Q: What does DFT (PBEsol) give for Co₈NbW₂Ti (R3m, no. 160)?
A: The net magnetic moment is 0.27 μB/atom.

Task: estimate the DFT (PBE) result for ordered Hf₀.₅Ti₀.₅Si (Pmm2, no. 25).
Answer: calculated band gap 0.00 eV